DFT results

RPBE//rev-vdW-DF2 predicts that the reaction CH3CH2OH* → CH3CH2O* + H* on Mo(110) precovered with 1.1 PhMe per nm² (1.75 nm² cell) (remark: the clean surface's cell may differ in width) has a ΔETS relative to the clean surface (gas-phase reference for both) of 0.10 eV.

rev-vdW-DF2 gives the reaction SiCl4* → SiCl3* + Cl* on Si-terminated Mo3Si(110) precovered with 5.9 Si per nm² (1.35 nm² cell) (remark: this method missed its lab check on clean surfaces' barriers; the clean surface's value is doubtful; it binds differently on the clean surface) a ΔETS relative to the clean surface (gas-phase reference for both) of 0.86 eV.

r2SCAN+rVV10//rev-vdW-DF2 gives Ti(CH3)Cl3* → Ti(CH2)Cl3* + H* on Al-terminated Al3Ti(110) with 17.1 Al/nm² preadsorbed (A = 1.4 nm²) (remark: the same calculation in rev-vdW-DF2 missed its lab check on clean surfaces' barriers; the clean surface was searched harder than the layer; DFT didn't follow the whole path) a ΔETS relative to the clean surface (gas-phase reference for both) of 0.72 eV.

r2SCAN+rVV10//rev-vdW-DF2 predicts that the reaction Ir(cod)(Cp)* → Ir(cyclo[CCH2CH2CHCHCH2CH2CH])(Cp)* + H* on Ir(211) precovered with 1.6 (Cp) per nm² (1.82 nm² cell, cod: 1,5-cyclooctadiene) (remark: the same calculation in rev-vdW-DF2 missed its lab check on clean surfaces' barriers; the barrier may be far too high, as the path may not begin at the reactant's lowest pose; the clean surface was searched harder than the layer) has a ΔETS relative to the clean surface (gas-phase reference for both) of 0.70 eV.